First-principles data

1. BN [F-43m], tungsten substitutional on boron, charge +1, 2 unpaired electrons: HSE06 (partly with r2SCAN force constants) + T-matrix (remark: not checked against measurements; the defect's scattering is probably a little low; a weak resonance can come from the cell's size; leaves out scattering by the defect's spin or reorientation; from a small supercell, whose images affect the defect strongly) resonance frequency for phonon scattering 3.4 THz
2. MgO [Fm-3m], Sr on Mg's site, neutral: PBEsol (partly with r2SCAN force constants) + T-matrix (remark: not checked against measurements) resonance frequency for phonon scattering 4.8 THz
3. 4H-SiC [P63mc], Sc on Si's site, 4H polytype, quasi-cubic (k) Si site, charge -1: HSE06 (partly with r2SCAN force constants) + T-matrix (remark: not checked against measurements; the defect's scattering is probably a little low; a weak resonance can come from the cell's size; from a small supercell, whose images affect the defect strongly) resonance frequency for phonon scattering 5.5 THz
4. Si, iodine on a lattice site, charge +1: HSE06 (partly with r2SCAN force constants) + T-matrix (remark: not checked against measurements; rough, as its electronic state depends on the k-points) resonance frequency for phonon scattering 2.1 THz
5. AlAs, copper interstitial defect, charge +1: PBEsol (partly with r2SCAN force constants) + T-matrix (remark: not checked against measurements; the defect's scattering is probably a little low; a weak resonance can come from the cell's size) resonance frequency for phonon scattering 1.6 THz
6. c-In2O3, lanthanum substitutional on indium, C2-symmetric In site, neutral: PBEsol (partly with r2SCAN force constants) + T-matrix (remark: not checked against measurements) resonance frequency for phonon scattering 2.1 THz
7. wurtzite AlN [P63mc], interstitial B, charge +1: PBEsol (partly with r2SCAN force constants) + T-matrix (remark: not checked against measurements; the defect's scattering is probably a little low; a weak resonance can come from the cell's size) resonance frequency for phonon scattering 4.9 THz
8. α-Al2O3, antimony substitutional on aluminum, neutral: HSE06 (partly with r2SCAN force constants) + T-matrix (remark: not checked against measurements) resonance frequency for phonon scattering 3.9 THz
9. zinc-blende GaAs [F-43m], Cl on As's site, charge +2: PBEsol (partly with r2SCAN force constants) + T-matrix (remark: not checked against measurements; the defect's scattering is probably a little low; a weak resonance can come from the cell's size) resonance frequency for phonon scattering 3.5 THz
10. zinc-blende BP [F-43m], F on P's site, neutral, F relaxed off the site: r2SCAN + T-matrix (remark: not checked against measurements) resonance frequency for phonon scattering 4.3 THz
11. zinc-blende GaSb [F-43m], B on Sb's site, charge -2: PBEsol (partly with r2SCAN force constants) + T-matrix (remark: not checked against measurements; the defect's scattering is probably a little low; a weak resonance can come from the cell's size; the host's gap nearly or wholly closes in this functional) resonance frequency for phonon scattering 2.6 THz
12. wurtzite GaN [P63mc], Sb on Ga's site, neutral: r2SCAN + T-matrix (remark: not checked against measurements) resonance frequency for phonon scattering 2.5 THz
13. B3 AlP, zirconium substitutional on aluminum, charge +1: PBEsol (partly with r2SCAN force constants) + T-matrix (remark: not checked against measurements; the defect's scattering is probably a little low; a weak resonance can come from the cell's size; from a small supercell, whose images affect the defect strongly) resonance frequency for phonon scattering 2.2 THz
14. zinc-blende GeSi, erbium substitutional on silicon, ordered model, charge -1, Er relaxed off the site: r2SCAN + T-matrix (remark: not checked against measurements; the real, disordered material conducts heat much less well; rough, as an atom is too loosely held to be harmonic) resonance frequency for phonon scattering 0.93 THz
15. zinc-blende GaP [F-43m], interstitial O, neutral: r2SCAN + T-matrix (remark: not checked against measurements; rough, as an atom is too loosely held to be harmonic) resonance frequency for phonon scattering 1.1 THz
16. cubic diamond (C), iodine on a lattice site, charge +1: PBEsol (partly with r2SCAN force constants) + T-matrix (remark: not checked against measurements; from a small supercell, whose images affect the defect strongly; the force constants are rough) resonance frequency for phonon scattering 5.4 THz